Relaxed structures from a DFT study of Ca on Ga's site next to Mn on Ga's site in GaN (P63mc)

They can include metastable forms and reference structures, such as a clean host or a free molecule. Learned potentials proposed many of the starting structures, and made any amorphous part.

A periodic cell (CaGa148MnN150, charge +1, net moment 2 μB), relaxed in HSE06:
300
Lattice="15.9242 0 0 -7.9621 13.7908 0 0 0 15.534" pbc="T T T"
Ga 3.235 1.801 0.007
Ga 6.389 1.839 0.006
Ga 9.534 1.839 0.006
Ga 12.688 1.801 0.007
Ga 4.79 4.598 0.003
Ga 7.962 4.601 0
Ga 11.133 4.598 0.003
Ga -3.208 7.379 0.007
Ga 0 7.38 0.007
Ga 3.207 7.379 0.007
Ga 6.375 7.354 0.002
Ga 9.548 7.354 0.002
Ga -4.774 10.097 0.004
Ga -1.594 10.119 0
Ga 1.594 10.119 0
Ga 4.773 10.097 0.004
Ga 7.962 10.111 0.001
Ga -6.336 12.836 0.001
Ga 6.335 12.836 0.001
Ga 0 12.872 -0.001
N -1.577 4.589 1.916
N 1.576 4.589 1.916
N 3.189 1.833 1.958
N 6.373 1.84 1.957
N 9.551 1.84 1.957
N 12.734 1.833 1.958
N 4.772 4.594 1.95
N 7.962 4.596 1.951
N 11.151 4.594 1.95
N -3.185 7.351 1.954
N 0 7.355 1.95
N 3.184 7.351 1.954
N 6.369 7.351 1.952
N 9.554 7.351 1.952
N -4.775 10.104 1.956
N -1.593 10.111 1.952
N 1.592 10.111 1.952
N 4.775 10.104 1.956
N 7.962 10.109 1.954
N -6.366 12.863 1.958
N -3.185 12.869 1.952
N 0 12.871 1.952
N 3.184 12.869 1.952
N 6.365 12.863 1.958
N 0 1.835 2.173
Ga 1.595 0.908 2.628
Ga 4.782 0.915 2.594
Ga 7.962 0.917 2.593
Ga 11.142 0.915 2.594
Ga 14.328 0.908 2.628
Ga 0 3.667 2.64
Ga 3.182 3.666 2.583
Ga 6.37 3.675 2.591
Ga 9.553 3.675 2.591
Ga 12.742 3.666 2.583
Ga -1.592 6.435 2.585
Ga 1.591 6.435 2.585
Ga 4.779 6.433 2.591
Ga 7.962 6.434 2.59
Ga 11.145 6.433 2.591
Ga -3.184 9.194 2.593
Ga 0 9.199 2.59
Ga 3.183 9.194 2.593
Ga 6.37 9.191 2.59
Ga 9.553 9.191 2.59
Ga -4.776 11.947 2.592
Ga 4.776 11.947 2.592
Ga -1.593 11.952 2.587
Ga 1.592 11.952 2.587
Ga 7.962 11.951 2.591
N 4.781 0.919 4.547
N 7.962 0.918 4.544
N 11.142 0.919 4.547
N 3.18 3.677 4.539
N 6.369 3.678 4.542
N 9.554 3.678 4.542
N 12.744 3.677 4.539
N -1.594 6.434 4.536
N 1.593 6.434 4.536
N 4.777 6.434 4.542
N 7.962 6.434 4.542
N 11.147 6.434 4.542
N -3.183 9.192 4.544
N 0 9.192 4.541
N 3.183 9.192 4.544
N 6.369 9.191 4.542
N 9.555 9.191 4.542
N -4.775 11.946 4.546
N 4.774 11.946 4.546
N -1.592 11.951 4.54
N 1.591 11.951 4.54
N 7.962 11.951 4.549
N 1.613 0.905 4.584
N 14.31 0.905 4.584
N 0 3.702 4.585
Ga 0 1.83 5.153
Ga 3.191 1.837 5.189
Ga 6.372 1.838 5.177
Ga 9.552 1.838 5.177
Ga 12.732 1.837 5.189
Ga -1.6 4.604 5.189
Ga 1.599 4.604 5.189
Ga 4.777 4.596 5.173
Ga 7.962 4.597 5.177
Ga 11.147 4.596 5.173
Ga -3.187 7.356 5.174
Ga 0 7.355 5.171
Ga 3.186 7.356 5.174
Ga 6.37 7.354 5.176
Ga 9.553 7.354 5.176
Ga -4.778 10.11 5.177
Ga -1.593 10.114 5.176
Ga 1.592 10.114 5.176
Ga 4.777 10.11 5.177
Ga 7.962 10.111 5.175
Ga -6.366 12.861 5.191
Ga -3.184 12.869 5.176
Ga 0 12.87 5.176
Ga 3.183 12.869 5.176
Ga 6.365 12.861 5.191
N 0 1.837 7.128
N 3.187 1.843 7.147
N 6.371 1.841 7.13
N 9.553 1.841 7.13
N 12.736 1.843 7.147
N -1.598 4.603 7.143
N 1.598 4.603 7.143
N 4.778 4.598 7.129
N 7.962 4.598 7.131
N 11.146 4.598 7.129
N -3.185 7.356 7.13
N 0 7.357 7.129
N 3.184 7.356 7.13
N 6.369 7.354 7.129
N 9.554 7.354 7.129
N -4.778 10.112 7.131
N -1.593 10.114 7.13
N 1.592 10.114 7.13
N 4.777 10.112 7.131
N 7.962 10.11 7.128
N -6.369 12.869 7.146
N -3.184 12.871 7.13
N 0 12.872 7.129
N 3.183 12.871 7.13
N 6.368 12.869 7.146
Ga 0 3.673 7.733
Ga 1.589 0.92 7.762
Ga 4.783 0.917 7.762
Ga 7.962 0.919 7.762
Ga 11.14 0.917 7.762
Ga 14.334 0.92 7.762
Ga 3.192 3.68 7.762
Ga 6.371 3.678 7.762
Ga 9.552 3.678 7.762
Ga 12.732 3.68 7.762
Ga -1.594 6.445 7.759
Ga 1.593 6.445 7.759
Ga 4.779 6.437 7.761
Ga 7.962 6.437 7.763
Ga 11.144 6.437 7.761
Ga -3.186 9.197 7.762
Ga 0 9.2 7.76
Ga 3.185 9.197 7.762
Ga 6.37 9.193 7.763
Ga 9.553 9.193 7.763
Ga -4.774 11.949 7.765
Ga 4.773 11.949 7.765
Ga 7.962 11.945 7.765
Ga -1.592 11.954 7.764
Ga 1.591 11.954 7.764
N 1.583 0.929 9.738
N 4.78 0.919 9.715
N 7.962 0.921 9.716
N 11.143 0.919 9.715
N 14.34 0.929 9.738
N 0 3.678 9.703
N 3.182 3.686 9.726
N 6.367 3.681 9.719
N 9.556 3.681 9.719
N 12.742 3.686 9.726
N -1.59 6.441 9.724
N 1.59 6.441 9.724
N 4.777 6.438 9.717
N 7.962 6.437 9.718
N 11.147 6.438 9.717
N -3.184 9.195 9.717
N 0 9.199 9.716
N 3.183 9.195 9.717
N 6.37 9.194 9.717
N 9.554 9.194 9.717
N 7.962 11.947 9.714
N -4.775 11.953 9.717
N -1.593 11.955 9.718
N 1.592 11.955 9.718
N 4.774 11.953 9.717
Ga 3.196 1.839 10.338
Ga 6.372 1.84 10.35
Ga 9.551 1.84 10.35
Ga 12.727 1.839 10.338
Ga 0 1.853 10.339
Ga -1.588 4.602 10.294
Ga 1.587 4.602 10.294
Ga 4.781 4.604 10.35
Ga 11.142 4.604 10.35
Ga -3.192 7.361 10.346
Ga 0 7.371 10.347
Ga 3.191 7.361 10.346
Ga -6.372 12.862 10.341
Ga 6.371 12.862 10.341
Ga 7.962 4.6 10.35
Ga 6.371 7.358 10.352
Ga 9.552 7.358 10.352
Ga -4.78 10.114 10.35
Ga -1.594 10.119 10.35
Ga 1.594 10.119 10.35
Ga 4.779 10.114 10.35
Ga 7.962 10.111 10.355
Ga -3.185 12.871 10.354
Ga 0 12.874 10.353
Ga 3.184 12.871 10.354
N 3.206 1.849 12.282
N 6.373 1.845 12.301
N 9.55 1.845 12.301
N 12.717 1.849 12.282
N -1.51 4.576 12.308
N 1.509 4.576 12.308
N 4.757 4.601 12.307
N 7.962 4.6 12.305
N 11.167 4.601 12.307
N -3.18 7.346 12.302
N 3.18 7.346 12.302
N 0 7.369 12.303
N 6.367 7.353 12.306
N 9.556 7.353 12.306
N -4.779 10.11 12.302
N -1.596 10.116 12.304
N 1.595 10.116 12.304
N 4.779 10.11 12.302
N 7.962 10.113 12.308
N -6.379 12.87 12.285
N -3.189 12.873 12.307
N 0 12.874 12.306
N 3.188 12.873 12.307
N 6.378 12.87 12.285
N 0 1.976 12.406
Ga 4.797 0.916 12.948
Ga 7.962 0.921 12.944
Ga 11.126 0.916 12.948
Mn 0 3.738 12.891
Ga 6.371 3.677 12.943
Ga 9.552 3.677 12.943
Ga 4.78 6.44 12.948
Ga 7.962 6.438 12.943
Ga 11.144 6.44 12.948
Ga -3.187 9.201 12.942
Ga 0 9.219 12.945
Ga 3.186 9.201 12.942
Ga 6.371 9.194 12.946
Ga 9.552 9.194 12.946
Ga -4.776 11.947 12.948
Ga 4.775 11.947 12.948
Ga -1.593 11.956 12.945
Ga 1.592 11.956 12.945
Ga 1.681 0.884 12.959
Ga 14.243 0.884 12.959
Ga 3.204 3.649 12.953
Ga 12.72 3.649 12.953
Ga -1.583 6.486 12.954
Ga 1.583 6.486 12.954
Ga 7.962 11.951 12.95
N 0 4.001 14.59
N 1.8 0.797 14.83
N 14.123 0.797 14.83
N 4.83 0.916 14.894
N 7.962 0.918 14.893
N 11.093 0.916 14.894
N 3.182 3.67 14.891
N 6.371 3.679 14.894
N 9.552 3.679 14.894
N 12.741 3.67 14.891
N 4.778 6.434 14.897
N 7.962 6.434 14.894
N 11.145 6.434 14.897
N -1.609 6.485 14.889
N 1.608 6.485 14.889
N -3.181 9.193 14.891
N 0 9.202 14.894
N 3.18 9.193 14.891
N 6.369 9.187 14.897
N 9.554 9.187 14.897
N -4.751 11.909 14.894
N -1.587 11.949 14.894
N 1.586 11.949 14.894
N 4.75 11.909 14.894
N 7.962 11.949 14.9
Ca 0 1.889 15.481
Ga -1.662 4.676 15.514
Ga 1.661 4.676 15.514
Ga -3.18 12.865 15.53
Ga 3.18 12.865 15.53

A periodic cell (CaGa148MnN150, net moment 3 μB), relaxed in HSE06:
300
Lattice="15.9242 0 0 -7.9621 13.7908 0 0 0 15.534" pbc="T T T"
Ga 6.4 1.847 0.004
Ga 9.542 1.842 0.003
Ga 4.784 4.608 0.002
Ga 7.966 4.601 0
Ga 11.15 4.595 0
Ga 1.591 4.657 -0.001
Ga 9.552 7.349 0
Ga -3.194 7.364 0.003
Ga 3.195 7.373 0.005
Ga 6.373 7.353 0.002
Ga -4.769 10.083 0.004
Ga 4.767 10.095 0.005
Ga 7.956 10.102 0.002
Ga 6.317 12.842 -0.001
N 3.173 1.832 1.915
N -6.37 12.884 1.915
N -3.187 12.872 1.947
N 6.369 1.842 1.955
N 9.548 1.841 1.957
N 12.732 1.837 1.957
N -1.595 4.603 1.957
N 1.591 4.605 1.956
N 4.776 4.596 1.953
N 7.961 4.598 1.953
N 11.146 4.597 1.954
N -3.19 7.359 1.957
N -0.002 7.357 1.952
N 3.187 7.359 1.958
N 6.37 7.354 1.954
N 9.553 7.355 1.953
N -4.78 10.112 1.955
N -1.596 10.115 1.952
N 1.591 10.114 1.952
N 4.775 10.109 1.958
N 7.962 10.115 1.953
N -0.003 12.873 1.952
N 3.182 12.871 1.952
N 6.362 12.869 1.956
N -0.001 1.839 2.165
Ga 1.589 0.921 2.63
Ga 4.774 0.921 2.579
Ga 7.961 0.919 2.592
Ga 11.144 0.921 2.59
Ga 14.326 0.921 2.623
Ga -0.004 3.682 2.623
Ga 3.175 3.677 2.578
Ga 6.37 3.68 2.589
Ga 9.555 3.678 2.589
Ga 12.743 3.675 2.587
Ga -1.595 6.437 2.59
Ga 1.591 6.44 2.591
Ga 4.776 6.437 2.59
Ga 7.962 6.436 2.59
Ga 11.146 6.435 2.589
Ga -3.185 9.194 2.592
Ga -0.002 9.194 2.586
Ga 3.182 9.195 2.593
Ga 6.368 9.194 2.59
Ga 9.552 9.192 2.589
Ga -4.78 11.954 2.58
Ga -1.593 11.952 2.587
Ga 1.591 11.953 2.586
Ga 4.773 11.95 2.591
Ga 7.957 11.96 2.578
N 4.777 0.922 4.534
N 7.96 0.919 4.544
N 11.141 0.919 4.545
N 3.183 3.673 4.537
N 6.37 3.678 4.542
N 9.553 3.678 4.542
N 12.74 3.677 4.547
N -1.595 6.44 4.545
N 1.594 6.44 4.545
N 4.777 6.436 4.542
N 7.962 6.436 4.542
N 11.145 6.436 4.542
N -3.186 9.196 4.544
N -0.002 9.196 4.54
N 3.182 9.195 4.544
N 6.369 9.193 4.542
N 9.554 9.193 4.542
N 4.774 11.949 4.545
N -4.78 11.951 4.534
N -1.595 11.953 4.54
N 1.589 11.952 4.54
N 7.965 11.955 4.537
N 1.614 0.907 4.58
N 14.312 0.908 4.581
N 0 3.7 4.581
Ga -0.002 1.84 5.157
Ga 3.192 1.84 5.191
Ga 6.369 1.839 5.174
Ga 9.552 1.84 5.177
Ga 12.732 1.839 5.19
Ga -1.596 4.603 5.19
Ga 1.595 4.603 5.187
Ga 4.776 4.597 5.172
Ga 7.962 4.597 5.177
Ga 11.147 4.597 5.175
Ga -3.187 7.356 5.177
Ga -0.002 7.357 5.176
Ga 3.185 7.357 5.176
Ga 6.37 7.355 5.176
Ga 9.554 7.354 5.177
Ga -4.778 10.113 5.174
Ga -1.593 10.114 5.176
Ga 1.59 10.114 5.176
Ga 4.775 10.112 5.176
Ga 7.961 10.114 5.172
Ga -6.367 12.864 5.19
Ga -3.188 12.873 5.172
Ga -0.001 12.871 5.176
Ga 3.182 12.871 5.176
Ga 6.366 12.866 5.187
N 0.004 1.836 7.132
N 3.19 1.841 7.144
N 6.369 1.839 7.129
N 9.553 1.839 7.13
N 12.738 1.838 7.144
N -1.593 4.598 7.144
N 1.597 4.599 7.142
N 4.779 4.598 7.126
N 7.963 4.597 7.13
N 11.145 4.598 7.128
N -3.186 7.355 7.13
N -0.001 7.358 7.129
N 3.186 7.357 7.129
N 6.371 7.354 7.129
N 9.555 7.354 7.13
N -4.778 10.113 7.129
N -1.594 10.114 7.13
N 1.591 10.114 7.129
N 4.776 10.111 7.129
N 7.962 10.11 7.126
N -6.369 12.866 7.144
N -3.187 12.872 7.129
N -0.002 12.871 7.13
N 3.182 12.87 7.129
N 6.37 12.866 7.142
Ga 1.592 0.919 7.762
Ga 4.782 0.919 7.767
Ga 7.963 0.92 7.763
Ga 11.144 0.917 7.765
Ga 14.337 0.92 7.765
Ga 0.002 3.673 7.765
Ga 3.191 3.683 7.765
Ga 6.371 3.679 7.763
Ga 9.555 3.678 7.765
Ga 12.736 3.679 7.765
Ga -1.592 6.439 7.765
Ga 1.592 6.442 7.763
Ga 4.778 6.437 7.762
Ga 7.962 6.435 7.765
Ga 11.147 6.435 7.765
Ga -3.185 9.193 7.763
Ga -0.001 9.195 7.765
Ga 3.183 9.195 7.763
Ga 6.368 9.192 7.762
Ga 9.554 9.192 7.763
Ga -4.775 11.948 7.767
Ga 4.772 11.949 7.763
Ga 7.96 11.944 7.765
Ga -1.593 11.952 7.764
Ga 1.591 11.952 7.765
N 1.601 0.914 9.733
N 4.781 0.919 9.723
N 7.963 0.92 9.716
N 11.146 0.916 9.716
N 14.344 0.919 9.733
N 0.006 3.667 9.733
N 3.193 3.683 9.716
N 6.372 3.679 9.716
N 9.556 3.677 9.717
N 12.737 3.678 9.713
N -1.59 6.438 9.716
N 1.592 6.443 9.713
N 4.778 6.438 9.715
N 7.963 6.435 9.718
N 11.148 6.434 9.717
N -3.184 9.192 9.716
N -0.002 9.196 9.718
N 3.182 9.195 9.715
N 6.368 9.192 9.715
N 9.554 9.19 9.716
N -4.775 11.948 9.723
N 4.77 11.948 9.713
N 7.961 11.942 9.716
N -1.595 11.953 9.718
N 1.59 11.952 9.718
Ga 12.736 1.842 10.343
Ga 3.198 1.851 10.339
Ga -1.597 4.598 10.343
Ga 1.602 4.608 10.342
Ga -6.374 12.854 10.339
Ga 6.364 12.858 10.342
Ga 0.012 1.832 10.359
Ga 6.377 1.843 10.352
Ga 9.557 1.839 10.353
Ga 4.785 4.604 10.354
Ga 7.966 4.597 10.354
Ga 11.148 4.596 10.356
Ga -3.184 7.353 10.353
Ga 0 7.357 10.355
Ga 3.186 7.358 10.352
Ga 6.371 7.354 10.352
Ga 9.556 7.351 10.354
Ga -4.777 10.105 10.352
Ga -1.593 10.113 10.353
Ga 1.591 10.114 10.354
Ga 4.775 10.11 10.352
Ga 7.96 10.103 10.354
Ga -3.183 12.87 10.355
Ga 0 12.872 10.353
Ga 3.183 12.87 10.355
N 6.375 1.844 12.303
N 9.556 1.84 12.303
N 12.74 1.843 12.285
N 3.199 1.883 12.309
N -1.596 4.594 12.285
N 1.616 4.622 12.282
N 4.792 4.611 12.306
N 7.967 4.597 12.306
N 11.151 4.594 12.309
N -3.186 7.352 12.303
N -0.002 7.357 12.307
N 3.191 7.362 12.302
N 6.373 7.353 12.305
N 9.557 7.35 12.306
N -4.779 10.105 12.303
N -1.596 10.115 12.306
N 1.59 10.115 12.306
N 4.774 10.105 12.302
N 7.957 10.093 12.306
N -6.401 12.836 12.309
N 6.36 12.838 12.282
N -3.193 12.876 12.308
N -0.004 12.874 12.306
N 3.182 12.871 12.307
N 0.069 1.799 12.385
Mn 1.65 0.886 12.88
Ga 4.796 0.92 12.946
Ga 7.968 0.921 12.943
Ga 11.147 0.92 12.948
Ga 14.281 0.865 12.944
Ga 0.021 3.748 12.944
Ga 3.194 3.717 12.943
Ga 6.376 3.683 12.945
Ga 9.559 3.677 12.945
Ga 12.746 3.673 12.947
Ga -1.593 6.435 12.948
Ga 4.781 6.446 12.944
Ga 7.964 6.434 12.942
Ga 11.149 6.432 12.945
Ga 1.598 6.454 12.947
Ga -3.183 9.187 12.943
Ga -0.002 9.196 12.945
Ga 3.182 9.195 12.944
Ga 6.362 9.185 12.944
Ga 9.553 9.185 12.945
Ga -4.769 11.935 12.946
Ga 4.764 11.938 12.947
Ga 7.932 11.924 12.944
Ga -1.592 11.951 12.944
Ga 1.589 11.953 12.945
N 1.898 0.743 14.626
N 14.125 0.796 14.823
N 0.004 3.918 14.823
N 4.839 0.913 14.891
N 7.965 0.918 14.894
N 11.099 0.917 14.895
N 3.184 3.691 14.895
N 6.373 3.682 14.898
N 9.552 3.68 14.898
N 12.741 3.676 14.899
N 4.781 6.441 14.898
N 7.962 6.436 14.895
N 11.143 6.436 14.898
N -1.615 6.479 14.895
N 1.615 6.488 14.895
N -3.182 9.192 14.894
N -0.002 9.202 14.896
N 3.181 9.196 14.895
N 6.366 9.188 14.898
N 9.552 9.188 14.898
N -4.742 11.901 14.891
N -1.587 11.949 14.894
N 1.585 11.949 14.896
N 4.744 11.906 14.895
N 7.95 11.945 14.895
Ca 0.057 1.806 15.465
Ga 12.701 1.821 15.529
Ga 3.274 1.853 15.495
Ga -1.596 4.639 15.529
Ga -0.003 7.362 15.529
Ga -1.592 10.112 15.532
Ga 1.59 10.114 15.532
Ga -6.337 12.786 15.495
Ga -3.172 12.864 15.53
Ga 0.001 12.872 15.532
Ga 3.177 12.87 15.529

A periodic cell (CaGa148MnN150, charge -1, net moment 4 μB), relaxed in HSE06:
300
Lattice="15.9242 0 0 -7.9621 13.7908 0 0 0 15.534" pbc="T T T"
Ga 6.406 1.844 0.006
Ga 9.545 1.841 0.003
Ga 4.78 4.599 0
Ga 7.965 4.6 -0.001
Ga 9.553 7.35 -0.001
Ga -3.192 7.361 0.003
Ga 3.196 7.369 0.003
Ga 6.373 7.352 0.001
Ga -4.764 10.079 0.006
Ga 4.77 10.096 0.003
Ga 7.961 10.109 0
N 3.19 1.834 1.94
N -6.363 12.868 1.94
N 6.378 1.841 1.96
N 9.552 1.84 1.958
N 12.736 1.836 1.95
N -1.592 4.601 1.95
N 1.594 4.602 1.952
N 4.78 4.597 1.955
N 7.964 4.598 1.954
N 11.147 4.596 1.951
N -3.188 7.356 1.958
N 0.001 7.356 1.95
N 3.189 7.358 1.957
N 6.372 7.353 1.955
N 9.554 7.353 1.954
N -4.776 10.104 1.96
N -1.593 10.112 1.954
N 1.593 10.112 1.953
N 4.777 10.107 1.957
N 7.963 10.11 1.955
N -3.182 12.869 1.952
N 0.001 12.871 1.954
N 3.184 12.87 1.95
N 6.365 12.867 1.952
N 0.007 1.834 2.155
Ga 1.598 0.916 2.622
Ga 4.78 0.919 2.586
Ga 7.965 0.918 2.593
Ga 11.15 0.92 2.585
Ga 14.334 0.919 2.613
Ga 0.001 3.675 2.613
Ga 3.179 3.674 2.578
Ga 6.371 3.679 2.59
Ga 9.557 3.678 2.587
Ga 12.746 3.673 2.579
Ga -1.592 6.432 2.585
Ga 1.593 6.435 2.586
Ga 4.778 6.435 2.589
Ga 7.963 6.435 2.59
Ga 11.147 6.433 2.587
Ga -3.183 9.191 2.593
Ga 0.001 9.192 2.585
Ga 3.184 9.194 2.591
Ga 6.37 9.193 2.589
Ga 9.554 9.191 2.59
Ga -4.776 11.949 2.586
Ga -1.591 11.951 2.587
Ga 1.594 11.952 2.585
Ga 4.778 11.951 2.586
Ga 7.962 11.958 2.578
N 4.781 0.919 4.542
N 7.962 0.918 4.545
N 11.142 0.918 4.541
N 3.185 3.675 4.54
N 6.371 3.678 4.543
N 9.553 3.678 4.541
N 12.739 3.677 4.54
N -1.595 6.44 4.541
N 1.594 6.44 4.541
N 4.778 6.436 4.542
N 7.962 6.435 4.543
N 11.145 6.436 4.541
N -3.184 9.194 4.545
N -0.001 9.195 4.54
N 3.183 9.194 4.543
N 6.37 9.192 4.542
N 9.554 9.192 4.543
N -4.775 11.948 4.542
N 4.774 11.947 4.541
N -1.593 11.952 4.542
N 1.591 11.951 4.54
N 7.964 11.953 4.54
N 1.615 0.906 4.577
N 14.313 0.908 4.574
N 0 3.699 4.574
Ga 0.001 1.838 5.153
Ga 3.191 1.838 5.19
Ga 6.37 1.839 5.177
Ga 9.554 1.839 5.175
Ga 12.734 1.838 5.182
Ga -1.595 4.601 5.182
Ga 1.595 4.601 5.183
Ga 4.776 4.596 5.173
Ga 7.962 4.597 5.178
Ga 11.148 4.596 5.173
Ga -3.186 7.355 5.175
Ga 0 7.355 5.173
Ga 3.185 7.356 5.175
Ga 6.37 7.355 5.177
Ga 9.554 7.354 5.178
Ga -4.777 10.112 5.177
Ga -1.592 10.114 5.177
Ga 1.591 10.114 5.176
Ga 4.776 10.112 5.175
Ga 7.962 10.115 5.173
Ga -6.367 12.866 5.19
Ga -3.186 12.871 5.177
Ga -0.001 12.87 5.177
Ga 3.184 12.871 5.173
Ga 6.367 12.866 5.183
N 0.001 1.838 7.125
N 3.187 1.84 7.142
N 6.368 1.839 7.131
N 9.551 1.84 7.128
N 12.733 1.84 7.134
N -1.598 4.601 7.134
N 1.597 4.602 7.134
N 4.779 4.599 7.126
N 7.961 4.598 7.13
N 11.142 4.599 7.125
N -3.188 7.357 7.128
N -0.001 7.358 7.126
N 3.186 7.357 7.128
N 6.37 7.355 7.13
N 9.553 7.355 7.13
N -4.779 10.113 7.131
N -1.594 10.115 7.13
N 1.59 10.114 7.129
N 4.776 10.111 7.128
N 7.961 10.11 7.126
N -6.37 12.868 7.142
N -3.187 12.872 7.131
N -0.003 12.871 7.13
N 3.181 12.87 7.126
N 6.367 12.865 7.134
Ga 1.588 0.921 7.775
Ga 4.777 0.92 7.772
Ga 7.96 0.92 7.765
Ga 11.143 0.918 7.763
Ga 14.333 0.92 7.758
Ga -0.001 3.676 7.758
Ga 3.187 3.681 7.766
Ga 6.368 3.679 7.766
Ga 9.554 3.678 7.765
Ga 12.735 3.68 7.761
Ga -1.594 6.439 7.763
Ga 1.591 6.44 7.763
Ga 4.776 6.436 7.764
Ga 7.961 6.436 7.767
Ga 11.146 6.435 7.765
Ga -3.187 9.194 7.765
Ga -0.002 9.195 7.766
Ga 3.183 9.194 7.765
Ga 6.368 9.194 7.764
Ga 9.553 9.194 7.766
Ga 7.96 11.947 7.766
Ga -4.778 11.951 7.772
Ga -1.595 11.953 7.768
Ga 1.59 11.952 7.766
Ga 4.773 11.95 7.763
N 1.589 0.921 9.738
N 4.778 0.92 9.722
N 7.96 0.919 9.716
N 11.137 0.916 9.71
N 14.325 0.917 9.71
N -0.001 3.684 9.71
N 3.19 3.686 9.711
N 6.369 3.68 9.718
N 9.552 3.678 9.716
N 12.732 3.681 9.706
N -1.594 6.445 9.71
N 1.591 6.446 9.711
N 4.776 6.439 9.716
N 7.961 6.436 9.719
N 11.145 6.436 9.716
N -3.186 9.195 9.716
N -0.003 9.197 9.718
N 3.181 9.195 9.716
N 6.366 9.192 9.716
N 9.552 9.193 9.718
N 4.767 11.947 9.711
N 7.957 11.943 9.711
N -4.778 11.95 9.722
N -1.597 11.954 9.721
N 1.588 11.952 9.718
Ga 12.73 1.842 10.34
Ga -1.6 4.603 10.34
Ga 1.595 4.604 10.341
Ga 6.364 12.864 10.341
Ga -0.018 1.849 10.371
Ga 6.37 1.841 10.358
Ga 9.552 1.839 10.354
Ga 3.19 1.853 10.359
Ga 4.778 4.602 10.359
Ga 7.961 4.597 10.356
Ga 11.146 4.597 10.356
Ga -3.187 7.356 10.354
Ga -0.002 7.357 10.355
Ga 3.184 7.357 10.354
Ga 6.368 7.356 10.355
Ga 9.554 7.355 10.356
Ga -4.779 10.111 10.358
Ga -1.596 10.115 10.356
Ga 1.59 10.114 10.355
Ga 4.774 10.112 10.354
Ga 7.958 10.11 10.359
Ga -6.38 12.859 10.359
Ga -3.19 12.874 10.362
Ga -0.003 12.873 10.356
Ga 3.181 12.872 10.355
N 6.385 1.844 12.305
N 9.549 1.841 12.302
N 12.706 1.848 12.277
N -0.041 1.862 12.313
N 3.247 1.898 12.305
N -1.618 4.62 12.277
N 1.61 4.619 12.279
N 4.791 4.616 12.309
N 7.964 4.599 12.307
N 11.142 4.6 12.306
N -3.19 7.357 12.302
N -0.003 7.359 12.306
N 3.188 7.362 12.303
N 6.371 7.354 12.306
N 9.554 7.352 12.307
N -4.774 10.097 12.305
N -1.595 10.115 12.308
N 1.59 10.114 12.307
N 4.773 10.107 12.303
N 7.952 10.091 12.309
N -6.391 12.787 12.305
N 6.359 12.844 12.279
N -3.191 12.874 12.313
N -0.003 12.872 12.308
N 3.179 12.871 12.306
Mn 1.655 0.883 12.892
Ga 7.967 0.921 12.945
Ga 11.14 0.922 12.946
Ga 14.287 0.899 12.915
Ga -0.005 3.726 12.915
Ga 3.19 3.705 12.946
Ga 6.371 3.68 12.945
Ga 9.555 3.677 12.944
Ga 12.742 3.676 12.936
Ga -1.598 6.44 12.946
Ga 1.594 6.443 12.944
Ga 4.779 6.444 12.946
Ga 7.962 6.435 12.943
Ga 11.147 6.435 12.944
Ga -3.184 9.189 12.945
Ga -0.002 9.195 12.945
Ga 3.182 9.195 12.944
Ga 6.363 9.187 12.946
Ga 9.553 9.19 12.945
Ga 4.771 11.947 12.944
Ga 7.94 11.933 12.946
Ga -1.596 11.953 12.946
Ga 1.59 11.952 12.945
Ga 4.791 0.928 12.952
Ga -4.778 11.935 12.952
N 1.915 0.733 14.731
N 14.118 0.792 14.804
N 0.003 3.925 14.804
N 4.862 0.91 14.899
N 7.973 0.916 14.897
N 11.097 0.915 14.895
N 3.189 3.681 14.902
N 6.376 3.682 14.9
N 9.553 3.68 14.898
N 12.74 3.677 14.893
N 4.783 6.439 14.9
N 7.962 6.435 14.896
N 11.143 6.435 14.898
N -1.614 6.48 14.895
N 1.618 6.485 14.894
N -3.177 9.185 14.897
N 0.002 9.199 14.897
N 3.183 9.194 14.896
N 6.369 9.187 14.9
N 9.554 9.185 14.9
N -4.728 11.883 14.899
N -1.58 11.944 14.897
N 1.588 11.947 14.897
N 4.747 11.904 14.894
N 7.961 11.946 14.902
Ca 0.058 1.805 15.44
Ga 3.27 1.82 15.511
Ga 12.707 1.818 15.518
Ga -1.591 4.635 15.518
Ga 1.593 4.644 15.52
Ga 11.152 4.593 15.529
Ga 0 7.357 15.525
Ga -1.59 10.11 15.532
Ga 1.593 10.112 15.531
Ga -6.311 12.806 15.511
Ga 6.328 12.846 15.52
Ga -3.172 12.863 15.527
Ga 0.004 12.87 15.532
Ga 3.183 12.869 15.525
